First-principles data

Compound	Space group	lab value	Functional	Result
SrW2O7	P-1, no. 2	-	r2SCAN meta-GGA	density 6.17 g cm⁻³; formation energy with respect to competing phases 58 meV per atom; cohesive energy (E_coh) 6.36 eV atom⁻¹
Y3MgSn2	Immm, no. 71	-	r2SCAN meta-GGA	density 5.28 g cm⁻³; formation energy with respect to competing phases 35 meV per atom; cohesive energy (E_coh) 4.14 eV atom⁻¹; density of states at the Fermi level 0.51 per eV per atom
Nb4V3Mn11	P4/mmm, no. 123	-	DFT (PBEsol)	density 8.39 g cm⁻³; formation energy with respect to competing phases 198 meV per atom; density of states at the Fermi level 1.05 per eV per atom
MnPd2Pt2	C2/m	-	r2SCAN meta-GGA	density 14.58 g cm⁻³; formation energy with respect to competing phases 42 meV per atom; cohesive energy (E_coh) 4.90 eV atom⁻¹; density of states at the Fermi level 0.85 per eV per atom
Mn5PtAs2	I4/mcm, no. 140	-	r2SCAN+rVV10	density 8.27 g cm⁻³; formation energy with respect to competing phases 74 meV per atom; cohesive energy (E_coh) 4.09 eV atom⁻¹; density of states at the Fermi level 0.35 per eV per atom
Ti4PbSiC2	P-6m2, no. 187	-	r2SCAN meta-GGA	density 6.59 g cm⁻³; formation energy with respect to competing phases 65 meV per atom; cohesive energy (E_coh) 5.93 eV atom⁻¹; density of states at the Fermi level 0.39 per eV per atom
CaLa2IrO6	C2/c, no. 15	-	r2SCAN meta-GGA	density 6.87 g cm⁻³; formation energy with respect to competing phases 80 meV per atom; cohesive energy (E_coh) 6.14 eV atom⁻¹
Ba2Sr6Ti5Re3O24	C2/m, no. 12	-	r2SCAN+U	density 6.65 g cm⁻³; formation energy with respect to competing phases 20 meV per atom
LaIrSi	P4/nmm, no. 129	-	r2SCAN+rVV10	density 9.23 g cm⁻³; cohesive energy (E_coh) 6.55 eV atom⁻¹; density of states at the Fermi level 0.151 per eV per atom
Sr2YMnO5	P21/m	-	r2SCAN+U	density 5.22 g cm⁻³; formation energy with respect to competing phases 71 meV per atom
LiCoO2 (lithium cobaltate)	Pna2_1, no. 33	LiCoO2 (α-NaFeO2 type, R-3m): density 5.2 g/cm³ (theoretical (fully dense) value)	r2SCAN+U	density 3.77 g cm⁻³; formation energy with respect to competing phases 152 meV per atom
vanadium(IV) oxide(B)	C2/m, no. 12	density 4.05 g/cm³ (VO2(B)); VO2 (P21/c): cohesive energy 5.96 eV per atom (heats of formation)	r2SCAN+rVV10	density 4.11 g cm⁻³; cohesive energy (E_coh) 6.22 eV atom⁻¹; density of states at the Fermi level 0.33 per eV per atom
AgCd2AlO4	I-42m	-	r2SCAN meta-GGA	density 6.14 g cm⁻³; formation energy with respect to competing phases 92 meV per atom; cohesive energy (E_coh) 4.11 eV atom⁻¹
Sb2SiS6	C2, no. 5	-	r2SCAN+rVV10	density 3.35 g cm⁻³; cohesive energy (E_coh) 3.57 eV atom⁻¹
Li5RuO4	C2/m, no. 12	-	r2SCAN meta-GGA	density 3.31 g cm⁻³; formation energy with respect to competing phases 13 meV per atom; cohesive energy (E_coh) 4.36 eV atom⁻¹
Zr2VAl3	P6_3/mmc, no. 194	-	DFT (PBEsol)	density 5.00 g cm⁻³; density of states at the Fermi level 0.64 per eV per atom